Computed values

gaseous VCl3(NHtBu) (name: (tert-butylamido)trichlorovanadium) was studied in ωB97M-V//ωB97X-D3(BJ) (remark: the ion is at best metastable), where its ΔE_relax (cation, neutral geometry → cation geometry) equals -0.29 eV.

Within PBEsol on HSE06 geometries, Ca on Al's site next to Ge on Al's site in α-Al2O3 (space group R-3c) (charge +2, spin 1, about C1 symmetry) is found to have a total aluminum spin population of -0.01 electrons, a total calcium spin population of 0.03 electrons, a total germanium spin population of 0.00 electrons and a total oxygen spin population of 1.98 electrons.

Within LAK on r2SCAN geometries, an O atom (bonded to 3 In and 1 Zn; 2.73 Å from the defect) at an O vacancy holding two H (charge +2; as one H on metal and a hydroxyl; the missing O was bonded to 4 In; nearest metals In at 1.9 Å, In at 2.4 Å, In at 2.5 Å, In at 2.9 Å and Zn at 3.5 Å) in amorphous indium zinc oxide with an atomic In:Zn ratio of 2:1 (remark: such values missed their lab check; a learned potential made the glass) is found to have an electric quadrupole coupling constant C_Q of the O-17 nucleus of -1.88 MHz.

Within rev-vdW-DF2, H₂O on the (0001) surface of ruthenium precovered with 11.8 fluorine atoms per nm² (1.02 nm² surface supercell) (remark: this method missed its lab check on clean surfaces) is found to have an Ead (negative = bound) of -1.47 eV and a ΔE_ads relative to the clean surface (positive = weaker adsorption) of -0.86 eV.

an extra Mo atom in amorphous SrTiO3 (charge +3, Fermi level at mid-gap, mean over cells' lowest sites) was studied in DFT-r2SCAN (remark: not checked against measurements; a learned potential made the glass), where its solution energy with respect to elemental bulk Mo equals -0.57 eV and its E_sol (ref. free Mo atom) equals -6.18 eV.

Within RPBE on PBEsol geometries, Cu_Pt at the 60° 1/2⟨110⟩ dislocation in cubic Pt (platinum) (space group Fm3̄m, no. 225) (slip vector 1/2⟨110⟩ on (111), line sense along ⟨110⟩, one defect per 8.3 Å of dislocation length) (remark: the same calculation in r2SCAN missed its lab check in other metals) is found to have a binding energy to the dislocation (positive = attractive) of 0.02 eV.

Within r2SCAN+rVV10, the band of the C-H stretch of CH3 bonded to N (the higher in wavenumber of 2 such; one mode per cell) at the reacting site after the step SiMe2(NMe2)2 → SiMe2(NMe2)* + NMe2* on pristine m-HfO₂(1̄11) surface (1.3 nm² supercell) (remark: the product may have lower forms) is found to have an average length of the bonds undergoing the stretching vibration of 1.088 Å and a Cartesian spring constant between the bonded atoms along the internuclear axis of 31.0 eV/Å².

Within r2SCAN+rVV10, a surface O atom (bonded to 3 Y, and to Ti of the adsorbate; 1.0 Å below the adsorbate-free surface's top heavy atom) beside the adsorbed product of the step O-H* + TiCl4 → O-TiCl3* + HCl on hydroxylated bixbyite Y2O3(111), with 3.1 bridging OH per nm² (coverage 0.52 per nm²) (remark: the product may have lower forms) is found to have a minimum bond distance r_min(O–Y) of 2.40 Å, a maximum bond distance r_max(O–Y) of 2.58 Å and a substrate–adsorbate bond distance d(O–Ti) of 1.86 Å.

An O atom (bonded to 1 Ga and 2 Zn; 2.08 Å from the defect) at interstitial H (charge +1; as a hydroxyl; nearest metals Ga at 2.4 Å, Zn at 2.6 Å, Ga at 2.6 Å, Zn at 3.1 Å and Ga at 3.1 Å) in amorphous gallium zinc oxide with an atomic Ga:Zn ratio of 5:1 was studied in DFT-r2SCAN (remark: such values missed their lab check; a learned potential made the glass; includes a lasting rearrangement of the glass), where its electric quadrupole coupling constant C_Q of the O-17 nucleus equals 5.04 MHz and its asymmetry parameter η of the electric field gradient tensor equals 0.52.

Within HSE06 ΔSCF, an Al atom (bonded to 3 O at 1.77 to 2.17 Å and 1 C at 1.91 Å; 2.1 Å from the defect's centre; 0.9 Å into the amorphous Al2O3 from the interface at the C face (000-1) of 4H-SiC) at an O vacancy (charge +2; 1.8 Å into the amorphous Al2O3 from the interface at the C face (000-1) of 4H-SiC) in a stack of Al₂O₃/4H-SiC(0001) stack (remark: atoms' shifts narrowly missed their lab check; one small model of the interface; includes a wider rearrangement of the stack; atoms move off their sites; the frozen core made Al's shifts 12% off in test molecules) is found to have an Al 2p core-level shift relative to the same atom in the defect-free structure of 1.27 eV.

*SiHI → *SiH + *I on Mo₅Si₃(110) (Si-terminated) was studied in rev-vdW-DF2 (remark: not checked against measurements), where its surface reaction energy ΔE, each adsorbate in its own cell equals -0.65 eV.

Within r2SCAN+rVV10 on rescaled r2SCAN geometries, oxygen trapped by the silicon vacancy in orthorhombic NiSi (nickel monosilicide) (space group Pnma, no. 62) (oxygen with 1 Si and 3 Ni in its coordination shell) (remark: not checked against measurements) is found to have a ZPE-uncorrected E_bind(O_i–vacancy) with attraction taken as positive of 1.14 eV and an O–vacancy binding energy (relative to interstitial O, positive for attraction, with r2SCAN ZPE correction) of 1.15 eV.

Within HSE06 on r2SCAN geometries, an O atom (bonded to 1 In and 3 Zn; 3.69 Å from the defect) at interstitial H (charge -1; as a hydroxyl; nearest metals In at 2.6 Å, Zn at 2.6 Å, In at 2.6 Å, In at 2.9 Å and Zn at 2.9 Å) in amorphous indium zinc oxide with an atomic In:Zn ratio of 1:1 (remark: such values missed their lab check; a learned potential made the glass; metals trap two of the electrons, and in HSE06 such forms are almost never as stable as charge +1; includes a lasting rearrangement of the glass) is found to have an electric quadrupole coupling constant C_Q of the O-17 nucleus of 4.04 MHz.

A surface Ti atom (bonded to 5 N, and to F of the adsorbate; 0.1 Å below the adsorbate-free surface's top heavy atom; one of 2 alike) beside intact adsorbed CF2 on clean (100) surface of TiN (coverage = 0.86/nm2) was studied in RPBE ΔSCF on r2SCAN+rVV10 geometries (remark: its lab check passed, but had no case like this; its calibration, in a metal, may not carry over), where its EB(Ti 2p3/2) (EF = 0, calibrated to one experimental line) equals 454.79 eV.

SiH₂I₂(a) → SiH₂I(a) + I(a) on Si-terminated t-WSi₂(112) predosed to a coverage of 6.4 Br atoms/nm² (1.24 nm² surface supercell) was studied in r2SCAN+rVV10//rev-vdW-DF2 (remark: the same calculation in rev-vdW-DF2 missed its lab check on clean surfaces' barriers; the surface itself rearranges; the layer rearranges into a higher form than its reference, and a lower one may exist; the layer has a lower arrangement that the search missed), where its reverse Ea relative to isolated adsorbed products equals 1.53 eV.

a Si vacancy near the nitrided SiO₂/4H-SiC interfaces on both polar faces (3.8 Å into the 4H-SiC from interface 2, the C face, (000-1), of 4H-SiC against nitrided SiO2, at a site bonded to 4 C, Fermi level at the VBM of 4H-SiC, against Si) was studied in DFT-HSE06 (remark: one site in one model; the defect moves or rebonds away from this site; not checked against measurements), where its E_form(q = 0) equals 7.40 eV.

A Ga atom (bonded to 4 O; 2.70 Å from the defect) at an O vacancy (charge +2; the missing O was bonded to 3 In and 1 Ga; nearest metals In at 2.4 Å, In at 2.5 Å, Ga at 2.7 Å, In at 2.7 Å and Ga at 3.2 Å) in amorphous indium gallium oxide with an atomic In:Ga ratio of 1:1 was studied in DFT-r2SCAN (remark: such values missed their lab check; a learned potential made the glass; the structure isn't a minimum in HSE06), where its nuclear quadrupole coupling constant C_Q of ⁷¹Ga equals 18.3 MHz and its asymmetry parameter η of the electric field gradient tensor equals 0.87.

S-for-Co substitution at the coincidence-site-lattice interface of CoSi₂(111) (Si-terminated) and TaN(0001) (WC-type, Ta-terminated) (solute coverage 1 atom per 0.86 nm², 7:12 coincidence cell, 10.9° rotation, TaN strained -2.2% and -2.2%) was studied in DFT-PBEsol (remark: not checked against measurements; an idealized interface, with no sites tried inside the TaN), where its min E_seg vs. substitutional solute in bulk CoSi₂ (E_seg < 0: segregation favored) equals -0.19 eV.

Within r2SCAN-D4/SMD//B3LYP-D4, the aqueous reaction with reactants Cl₂ and SiH(OSiH₃)₃ and products HCl and SiCl(OSiH₃)₃ (1 mol dm⁻³ in pure water, undissociated forms, no explicit solvent) (remark: checked against only a few measurements) is found to have a ΔG at 25 °C of -290.5 kJ/mol.

cubic SrTiO3 (Pm-3m) with H on 4.17% of the O sites (2.1×10²¹ cm⁻³) (periodic array of neutral dopants, at the undoped r2SCAN lattice, no spin-orbit coupling) was studied in DFT-r2SCAN (remark: not checked against measurements), where its relative band velocity at EF (doped/undoped, with the dopant-array band-folding correction) equals 0.80, its unfolded-band spectral weight at kF equals 96 %, its H character of the band at the Fermi surface equals 0.0 % and its site-projected band weight at the Fermi surface (replaced atom, before doping) equals 0.1 %.

Within r2SCAN on HSE06 geometries, As on Si's site next to Hf on Si's site in α-quartz SiO2 (space group P3221) (charge 0, spin 1/2, about C1 symmetry, nucleus: As with 4 O at 1.72 to 1.86 Å, part of the defect and with the most spin) (remark: this charge is never the stable one; the isotropic part lacks core polarization; in a test radical the isotropic part was over 25% off the all-electron value) is found to have a ⁷⁵As isotropic hfcc of 3895 MHz and an axial component T of the As-75 hyperfine tensor (A∥ = a_iso + 2T) of 99.9 MHz.

Within HSE06 at r2SCAN's lattice, a complex of C replacing O and Al replacing Zr in baddeleyite (zirconium(IV) oxide) (charge +2, at a 3-fold site of O, C1 symmetry, local vibrational mode: the highest of 2, mainly a stretch of O-C) (remark: its lab check passed, but had no case like this) is found to have a harmonic wavenumber of 1233 cm^-1.

An O atom (bonded to 2 In and 1 Zn; to 3 In and 1 Zn without the defect; 3.34 Å from the defect) at an O vacancy (charge +2; the missing O was bonded to 2 In and 1 Zn; nearest metals In at 2.4 Å, Zn at 2.5 Å, In at 2.6 Å, In at 3.3 Å and In at 3.6 Å) in amorphous In-Ga-Zn-O (In:Ga:Zn = 10:1:1) was studied in HSE06 on r2SCAN geometries (remark: such values missed their lab check; a learned potential made the glass; the structure isn't a minimum in HSE06; includes a lasting rearrangement of the glass), where its electric quadrupole coupling constant C_Q of the O-17 nucleus equals 3.98 MHz.

Zr segregant at the Ti-terminated Ru(0001)/TiN(111) coincidence interface (solute coverage 1 atom per 1.01 nm², 16:13 coincidence cell, 13.9° rotation, TiN strained 0.3% and 0.3%) was studied in DFT-PBEsol (remark: the same calculation in r2SCAN missed its lab check; an idealized interface, with no sites tried inside the TiN; the conductor would break within itself first), where its Rice-Wang change in work of separation per solute atom, solute on the Ru fracture surface (negative if embrittling) equals -1.32 eV.